Computed values

cod dissociation from adsorbed PtO(cod) on Pt(111) (cod: 1,5-cyclooctadiene) was studied in RPBE//rev-vdW-DF2 (remark: this method puts whole depositions too far uphill), where its ΔE of reaction with adsorbates at infinite separation equals 1.00 eV.
phosphorus in place of an tantalum atom in amorphous TaB2 (unweighted average over sites) was studied in DFT (r2SCAN) (remark: a learned potential made the glass), where its q_Bader(P) equals -0.60 e, its V_Bader(P) equals 14.1 Å3, its magnetic moment of the phosphorus atom, m(P) equals 0 Bohr magnetons and its nearest-neighbor distance of P equals 1.93 angstrom.
Within optB88-vdW//rev-vdW-DF2, hydrogen loss from adsorbed CH3CH2I (CH3CH2I* → CH3CHI* + H*) on the Rh(111) slab carrying 1.9 preadsorbed C5H4Me groups per nm² (periodic surface cell of 1.57 square nanometres) (remark: the same calculation in rev-vdW-DF2 missed its lab check on clean surfaces' barriers; only an estimate, as no saddle converged; the clean surface's cell may differ in width; the clean surface's value is doubtful; further bonds break past the saddle; the top lies below the separated reactants or products) is found to have a transition-state energy relative to that on the clean surface, both referenced to the gas phase of 0.15 eV.
A Ti-for-Hf substitution next to an Y-for-Hf substitution in hafnium zirconate (Pc) (polar orthorhombic phase, Hf and Zr in alternate (001) planes, charge 0, spin 1/2, about C1 symmetry, nucleus: Ti with 7 O at 1.87 to 2.35 Å, part of the defect, 2.14 Å from the atom with the most spin) was studied in DD-PBE0 on HSE06 geometries (remark: transition-metal guests' couplings missed their lab check; a lower, rearranged state exists; much of the isotropic part may be the PAW potential's error; the orbital term is left out, and may be large), where its A_iso(⁴⁷Ti) equals 3.29 MHz.
Within rev-vdW-DF2, an ordered monolayer of the thiol C8H18S (R-SH → RS* + ½ H2, R = octyl) on uncovered β-Mo2N (001) surface (remark: this kind of calculation missed its lab check; r2SCAN+rVV10's magnetism here may be an artefact) is found to have a coverage Γ with the lowest energy per adsorbed molecule (3.69 or 5.54) of 3.69 molecules/nm².
A Ga atom (bonded to 4 O; 2.72 Å from the defect) at interstitial H (charge +1; as a hydroxyl; nearest metals In at 2.5 Å, Ga at 2.5 Å, Ga at 2.7 Å, Ga at 3.1 Å and Ga at 3.1 Å) in In-Ga-O in the amorphous phase (In:Ga at. ratio 1:1) was studied in LAK on r²SCAN geometries (remark: such values missed their lab check; a learned potential made the glass; includes a lasting rearrangement of the glass), where its C_Q (e²qQ/h) of ⁷¹Ga equals 16.5 MHz.
Within hybrid DFT (HSE06), an O atom (bonded to 2 Ga at 1.83 Å with an angle of 139°; 2.9 Å from the defect's centre; 3.0 Å into the amorphous InGaZnO4 from the interface) at an O vacancy with 2 N in place of 2 O beside it (charge 0; 1.0 Å into the amorphous InGaZnO4 from the interface) in a stack of SiO2 on InGaZnO4 (both amorphous) (remark: one small model of the interface; includes a wider rearrangement of the stack) is found to have an O IAO charge (ground state) of -0.86 e.
Within r²SCAN+rVV10//rev-vdW-DF2, the reaction SiHCl3* → SiCl3* + H* on Si-terminated tetragonal WSi2(112) precovered with 4.8 CH3 per nm² (1.24 nm² cell) (remark: the same calculation in rev-vdW-DF2 missed its lab check on clean surfaces' barriers; the layer rearranges into a higher form than its reference, and a lower one may exist; it binds differently on the clean surface) is found to have a transition-state energy relative to that on the clean surface, both referenced to the gas phase of 1.25 eV.
An O atom (bonded to 2 In and 1 Ga at 1.87 to 2.14 Å) in amorphous indium gallium zinc oxide with an atomic ratio of In:Ga:Zn = 2:3:1 (defect-free, melt-quenched sample 3) was studied in HSE06 on r²SCAN geometries (remark: such values missed their lab check; a learned potential made the glass), where its ¹⁷O C_Q equals 3.97 MHz.
An ordered substitutional alloy with Ag occupying 1/16 of the W sites in wolfram (Im-3m) (W15Ag cell in Pm-3m, no net charge, uniaxial-stress tension in [100], other stress components zero) was studied in DFT (r2SCAN), where its transverse strain along [010] at 1% tensile strain equals -0.3 %, its transverse strain along [010] at 2.5% tensile strain equals -0.7 %, its transverse strain along [010] at 5% tensile strain equals -1.5 %, its transverse strain along [010] at 7.5% tensile strain equals -2.2 %, its transverse strain along [010] at 10% tensile strain equals -3.1 % and its transverse strain along [010] at 12.5% tensile strain equals -4.0 %.
tantalum trialuminide (I4/mmm) (D022 structure, shear on the (001) plane in the [110] direction, remaining stresses relaxed to zero) was studied in DFT-PBEsol (remark: not checked against measurements; in r2SCAN an instability sets in before the peak), where its shear strain (engineering) at peak stress equals 24.5 %.
An ordered monolayer of the carboxylic acid C5H10O2 (R-COOH → RCOO* + H*, R = butyl, H* on a surface anion) on pristine (110) surface of rutile GeO2 (surface density 2.8 molecules per nm², 1 in each cell) was studied in BEEF-vdW on rev-vdW-DF2 geometries (remark: not checked against measurements; sensitive to the slab's thickness), where its ΔE_rxn per molecule (vs uncoated surface + gas, negative if favourable) equals -1.85 eV.
Within hybrid DFT (HSE06), Os_Pd point defect in a free-standing Cairo-pentagonal PdSe2 monolayer is found to have a favoured charge state q for E_F in the middle of the gap of 0.00 e, a q_max (stable charge states) of 0.00 e and a lowest accessible stable charge state q of -1 e.
Within PBE0-D3(BJ)//ωB97X-D3(BJ), gaseous LaH(iPr)2 (name: hydridodiisopropyllanthanum) (remark: not checked against measurements) is found to have an ionisation energy (vertical) of 6.88 eV, an adiabatic IE of 6.31 eV, a vertical electron affinity EA_v of 0.24 eV, an electron affinity (adiabatic, anion rearranged) of 0.41 eV and a vertical detachment energy of the isomerized anion of 0.62 eV.
The etch step (*N)2(*NH)Ge(NH2) + HF(g) + H2O(g) → (*N)2(*NH)GeF + H2O(g) + NH3(g) (HF replacing NH2, with H2O as the proton's relay; Ge in place of the reacting Si atom) on β-Si3N4(0001) slab capped with 6.0 NH2/nm² and 6.0 NH/nm² (lateral cell size: 1.50 nm²) was studied in transition-state theory on rev-vdW-DF2//r²SCAN+rVV10 (remark: r2SCAN+rVV10 missed its lab check on barriers), where its log10 k (k in s⁻¹, reaction from the adsorbed state, 25 °C) equals -3.6, its log10 k (k in s⁻¹, reaction from the adsorbed state, 250 °C) equals 3.5 and its log10 k (k in s⁻¹, reaction from the adsorbed state, 600 °C) equals 7.2.
anionic HF2⁻ cleavage of the Sn-O bond of the Sn(CH3)2(OH)-OSn(OH)2CH3 cluster (tin-oxo resist model) in water (microsolvated by 3 extra waters, 1 mol/L etchant, metal binds the entering ligand first) was studied in ωB97M-V/C-PCM//B3LYP-D4 (remark: this method missed its lab check; the metal has fewer neighbors than in many solids, so may react far more easily than its film; the metal may hold too few waters; ωB97M-V's barriers on metals are below measured ones; forms with a further bridge, which can be much lower, were left out), where its maximum Gibbs energy rise from the reactants or any minimum to a later transition state at 25 °C equals 44.0 kJ/mol and its decadic logarithm of the Eyring–Polanyi rate per bond in s⁻¹ at 25 °C with etchant at 1 mol dm⁻³ equals 5.1.